Simulation summary

cubic As1 B4 P3 in P-43m was studied in PBEsol, where its effective mass of electrons equals 0.37 m_e.
Within HLE17, tetragonal Ag1 B1 O4 Zn2 in I-42m is found to have an effective mass of electrons of 0.35 m_e.
monoclinic Cl2 P1 Sb1 Sr4 in P2/m was studied in r2SCAN (remark: doubtful), where its effective mass of electrons equals 0.42 m_e.
Within r2SCAN+rVV10, triclinic RuOs2P12 (ruthenium osmium phosphide) in P-1 is found to have an effective mass of electrons of 0.50 m_e.
Within HSE06, tetragonal As4 Be1 Ge1 Si1 Zn1 in I-4 is found to have an effective mass of electrons of 0.31 m_e.
monoclinic Bi1 S5 Sc3 Se1 in P2_1/m was studied in r2SCAN, where its effective mass of electrons equals 1.33 m_e.
Within EV93, monoclinic Ge1 Li2 Pb1 S3 Se1 in Cm is found to have an effective mass of electrons of 0.44 m_e.
Within PBEsol, Al3InPAsSb2 in Amm2 is found to have an effective mass of electrons of 0.15 m_e.
A free-standing 2D crystal of monoclinic Bi5 S3 Sb1 Te6 in Cm (layer count 1) was studied in LDA, where its effective mass of electrons equals 0.12 m_e.
rhombohedral Be4 O7 Se1 in R3 was studied in PBEsol, where its effective mass of electrons equals 1.94 m_e.
A free-standing 2D crystal of trigonal Br1 H1 I1 Y1 in P-3m1 (layer count 1) was studied in rVV10, where its effective mass of electrons equals 1.53 m_e.
monoclinic ordered Ba2Si0.5Ge0.5Te4 in Pm was studied in rVV10 (remark: doubtful), where its effective mass of electrons equals 0.33 m_e.
tetragonal As2 Ga4 N1 Sb1 in I-42m was studied in PBEsol (remark: doubtful: the gap is so narrow that the bands may be inverted), where its effective mass of electrons equals 0.03 m_e.
rhombohedral KN3 (potassium azide) in R-3m was studied in PBEsol, where its effective mass of electrons equals 1.09 m_e.
monoclinic ordered Sn0.25Ge0.5Si0.25S2 in P2 was studied in PBEsol, where its effective mass of electrons equals 0.61 m_e.
Within LDA, orthorhombic Br3 Cl3 Rb2 Zr1 in Fmm2 (remark: doubtful) is found to have an effective mass of electrons of 1.02 m_e.
Zn4SSe2Te in R3m was studied in HSE06, where its effective mass of electrons equals 0.15 m_e.
Within r2SCAN, rhombohedral Li4CaSb2 (lithium calcium antimonide) in R-3m is found to have an effective mass of electrons of 0.38 m_e.
Within WC, orthorhombic Br3 Cl3 K2 S1 in Fmm2 is found to have an effective mass of electrons of 0.38 m_e.
tetragonal AgHg2AlS4 (silver mercury aluminum sulfide) in I-42m was studied in HSE06, where its effective mass of electrons equals 0.16 m_e.
monoclinic Bi1 Sb3 Se2 Te4 in Pm was studied in r2SCAN+D3(BJ) (remark: doubtful: the gap is so narrow that the bands may be inverted), where its effective mass of electrons equals 0.09 m_e.
Within mBJ, trigonal Bi1 Si1 Te3 in P-31m is found to have an effective mass of electrons of 0.27 m_e.
Within rev-vdW-DF2, In2Al4Te5Se in Cm is found to have an effective mass of electrons of 0.21 m_e.
Within r2SCAN, triclinic ordered ZnAl0.25In0.75NO in P1 is found to have an effective mass of electrons of 0.14 m_e.
triclinic Al2 As2 O1 Rb2 in P-1 was studied in PBEsol, where its effective mass of electrons equals 0.21 m_e.
Within HSE06, MnTa2F12 in P-1 (remark: doubtful) is found to have an effective mass of electrons of 4.32 m_e.
A free-standing 2D crystal of trigonal CuI (copper(I) iodide) in P-3m1 (2 monolayers) was studied in HISS+SOC, where its effective mass of electrons equals 0.30 m_e.
Within optB88-vdW, monoclinic ordered Hf0.5Zr0.5SSe in Pm (remark: doubtful) is found to have an effective mass of electrons of 0.60 m_e.
Within PBEsol, triclinic Ga1 Se1 Te1 in P1 is found to have an effective mass of electrons of 0.15 m_e.
Within r2SCAN+rVV10, monoclinic SrPb2Br6 (strontium lead bromide) in C2/m is found to have an effective mass of electrons of 0.47 m_e.
Within r2SCAN, triclinic Cd3 Hg3 S2 Se4 in P1 (remark: doubtful: the gap is so narrow that the bands may be inverted) is found to have an effective mass of electrons of 0.03 m_e.
tetragonal ordered SrSe0.75Te0.25 in I4/mmm was studied in GLLB-SC (remark: doubtful), where its effective mass of electrons equals 0.41 m_e.